First-principles data

With PBEsol ΔSCF on HSE06+D3(BJ) geometries, we obtain for a W atom (bonded to 5 Se at 2.47 to 2.52 Å; 2.9 Å from the defect's centre; 3.0 Å into the monolayer WSe2 from the other interface) at a Se vacancy with added 2 F (charge -1; spin moment 1 μB; 1.3 Å into the monolayer WSe2 from the interface) in a stack of a-HfO2 on monolayer WSe2 (remark: atoms' shifts narrowly missed their lab check; one small model of the interface) an initial-state component of the W 4f CLS vs. the same atom in the defect-free cell of -0.47 eV and a W 4f ΔBE, final-state part (with defect minus without, same atom) of 0.02 eV.